Simulation summary

Within transition-state theory on rev-vdW-DF2//r2SCAN+rVV10, the reaction O-H* + MoOF4 → O-MoOF3* + HF at a full inhibitor layer of acetic acid (bound by AcOH + OH* → C2H3O2* + H2O; 3.4 per nm²) on amorphous SiO2 with 4.1 OH per nm² (1.45 nm² cell, gas at 10 Pa) (remark: not checked against measurements; one patch of a glass that a learned potential made; the slab has a lower form; with estimated vibrations) is found to have a decadic logarithm of the rate coefficient in s⁻¹ for reaction out of the adsorbed state at 400 °C of -0.5.